* Mg2K2AsP (No. 11), SL with (m, n) = (2, 2): r²SCAN V/N 25.8 Å³/atom
* AlGa4N2P3 (No. 160): GGA-PBEsol wavenumber of the lowest-lying optical phonon at the Brillouin zone centre (negative if imaginary) 59.39 cm⁻¹
* CuHfSc2 (No. 123), +1% uniaxial strain parallel to [001]: BEEF-vdW wavenumber of the lowest-lying optical phonon at the Brillouin zone centre (negative if imaginary) 103.2 cm⁻¹
* AlHf2TaB8 (No. 191): GGA-PBEsol near-Fermi-level density of states (DOS, window half-width ≈ 0.4 eV) 0.174 states/eV per atom, arithmetic mean of the Voigt and Reuss shear moduli 173.8 GPa, Hill-averaged Young's modulus 421.9 GPa, C11 598.4 GPa, C12 80.11 GPa, C13 112.0 GPa
* NbNiCuIn (F-43m): r²SCAN mass density 9.219 g/cm3, mean distance to the closest neighbouring atom 2.682 Å, lattice constant a 6.195 Å, average Nb-site bond length (8 nearest neighbors) 2.682 Å
* TiAs2S6 (R3): HSE06+D3 V/N 24.4 Å³/atom
* Mg2Cd3S5 (Imm2): r²SCAN+D3(BJ)-ATM V/N 24.0 Å³/atom
* PbRhNb (No. 216): PET-OMAD-S (machine-learned potential) longitudinal sound velocity vl (polycrystalline) 4.264 km s⁻¹, speed of sound (shear waves, polycrystal) 2.000 km s⁻¹, θD^el 247.0 K